First-principles data

crystal; space group; case; functional; result
LuMoO4Br; P-1; (010) surface, ending in OBr over LuO, from the bulk band edges; DFT (r2SCAN); EA 4.54 eV
tetragonal Ta₂CrB₂(1 1 0) slab; P4/mbm; terminated by Ta over 2 Cr and, on the other side, terminated by B over Ta₂B₂; DFT (r2SCAN); "surface energy γ̄ (mean of top and bottom surfaces) 3.95 J/m2; mean tensile surface stress τ (in-plane average) 3.8 N/m"